{"formula": "RhCo", "sg": "No. 123", "case": "(101) facet, 10.5 Å thick film", "xc": "HSE06", "remark": "doubtful: it includes the strain energy of another functional's geometry", "E_surf [J/m²]": 1.82}
{"formula": "corundum-type In2O3", "sg": "No. 167", "case": "(0001) facet, 9.7 Å thick film", "xc": "LAK", "remark": "doubtful: it includes the strain energy of another functional's geometry", "E_surf [J/m²]": 1.50}